r2SCAN+rVV10 gives Cs2H4Mg (No. 139) a magnetic moment of 0.0 μB per atom.
HSE06 predicts that Cs2O3Sn2 (No. 166) has a calculated VBM–CBM gap of 1.7 eV.